DFT results

Crystal	System	Theory	Remark	Interatomic distance across the newly formed O–Hf bond in the relaxed product [Å]
OH-terminated amorphous HfO2 (6.7 OH nm⁻²)	reaction C6H5S* + H2O → PhSH + OH* at a full inhibitor layer of benzenethiol (bound by PhSH + OH* → C6H5S* + H2O; 4.2 per nm²), 1.19 nm² cell	r2SCAN+rVV10	one patch of a glass that a learned potential made	2.20